Simulation summary

At the GGA-PBEsol level, Al$_3$In$_2$O$_8$ (space group C2/m) shows an enthalpy of formation of -2.37 eV atom⁻¹.

At the SCAN+rVV10 level, Mo$_5$Nb$_2$Ti (space group I4/mmm) shows an average volume per atom of 16.0 Å³/atom.